Q: What does EAM (force field) give for PtTi(001) (Pnma) (8.2 Å film)?
A: The surface energy is 1.93 J/m².

Task: estimate the HISS result for Cu₆Ag(100) (Immm) (6.6 Å film) (remark: doubtful: it includes the strain energy of another functional's geometry).
Answer: surface energy 1.34 J/m²